| Compound | Case | Theory | Remark | Result |
|---|---|---|---|---|
| α-cristobalite SiO2(101) with 4.9 single silanols per nm² | reaction Y-O-H* + TiCl4 → Y-O-TiCl3* + HCl (next cycle's ligand exchange; following O-H* + YCp3 → O-Y(C5H5)2* + CpH and then O-Y(C5H5)2* + H2O → O-Y(C5H5)(OH)* + CpH and then O-Y(C5H5)(OH)* + H2O → O-Y(OH)2* + CpH; the grafted Y is bonded to three O and one OH of the surface), 1.63 nm² cell | HSE06-D3(BJ)//r²SCAN+rVV10 | a surface group had already gained or lost an atom, unlike in the equation; the starting fragment isn't quite the equation's | calculated pre-reaction bandgap of the thin slab with surface states included 6.60 eV; ε_HOMO of the starting slab relative to the vacuum level -7.75 eV; E_LUMO − E_vac of the slab before reaction -1.15 eV; calculated electronic gap of the thin slab model with its surface states in the TS structure 3.74 eV; calculated HOMO–LUMO gap of the thin slab after reaction (including surface states, any gaseous by-product removed) 5.11 eV; ε_HOMO of the product slab relative to the vacuum level after removal of any volatile product -8.44 eV |
| Si(110):H (1 H per top Si) | etch step (*Si)(*SiH)2SiH + H2O2(g) → (*SiH)2SiH(OH) + *Si(OH) (H2O2 breaking the Si-Si back bond), 1.25 nm² supercell | HSE06-D3(BJ)//r²SCAN+rVV10 | its k-points omit Γ, so the gap may be too wide | calculated pre-reaction bandgap of the thin slab with surface states 2.51 eV; position of the slab's highest filled level prior to reaction, with the vacuum level set to zero -5.54 eV; vacuum-aligned LUMO level of the starting slab -3.03 eV; calculated HOMO–LUMO gap of the thin slab after the step (including surface states, any gaseous product removed) 2.53 eV; position of the slab's highest occupied electronic level after the step and loss of any gaseous product (vacuum level set to zero) -5.30 eV; position of the slab's lowest empty electronic level after the step and loss of any gaseous product (vacuum level set to zero) -2.77 eV |
| Ge(111):H (1 H per top Ge) | etch step F2(g) → F (on a further Ge) + F (on the site's neighbour Ge and the site's own Ge), with the surface's Ge-Ge (the named bond) parted (the first reaction of F2 near the Ge-Ge back bond of (*Ge)2GeF2; once the site has reacted with 1 HF), 1.25 nm² supercell | HSE06-D3(BJ)//r²SCAN+rVV10 | its k-points omit Γ, so the gap may be too wide | calculated pre-reaction bandgap of the thin slab with surface states 1.89 eV; position of the slab's highest filled level prior to reaction, with the vacuum level set to zero -5.38 eV; vacuum-aligned LUMO level of the starting slab -3.49 eV; calculated thin-slab band gap including surface states with the products adsorbed 1.75 eV |
| Si0.5Ge0.5(100)-2×1 with one F saturating the dangling bond of each dimer atom | etch step F2(g) → F (on a further Ge and a further Si) + F (on the site's neighbour Si), with the surface's Ge-Si parted (the first reaction of F2 near the Ge-Si back bond of (*Ge)(*Si)(*SiF)GeF), at a site with one Ge that starts bonded to F at 1.75, Si at 2.40, Si at 2.47 and Ge at 2.44 Å, 1.22 nm² cell | HSE06-D3(BJ)//r²SCAN+rVV10 | its k-points omit Γ, so the gap may be too wide; one random arrangement of the alloy; the saddle may be that of another motion | calculated thin-slab bandgap (transition state, surface states included) 1.82 eV |
| β-Si3N4(0001) with respective NH2 and NH surface densities of 6.0 and 6.0 nm⁻² | reaction N-H* + TiCp(NMe2)3 → N-Ti(C5H5)(NMe2)2* + HNMe2 (first ligand exchange), 1.50 nm² surface cell | HSE06-D3(BJ)//r²SCAN+rVV10 | - | calculated pre-reaction bandgap of the thin slab with surface states included 4.14 eV; ε_HOMO of the starting slab relative to the vacuum level -4.86 eV; E_LUMO − E_vac of the slab before reaction -0.73 eV; calculated electronic gap of the thin slab model with its surface states in the TS structure 3.15 eV; calculated HOMO–LUMO gap of the thin slab after reaction (including surface states, any gaseous by-product removed) 3.66 eV; ε_HOMO of the product slab relative to the vacuum level after removal of any volatile product -4.94 eV |